At the PBE level, a freestanding sheet of Pt4S4Te3Se (remark: doubtful) shows an ionisation energy of 4.90 eV. According to LDA, PtNi3Ge2Si2 in Pm, no. 6 (-1% uniaxial strain along [010]) has a DOS within ~0.4 eV of EF of 0.303 states/eV per atom.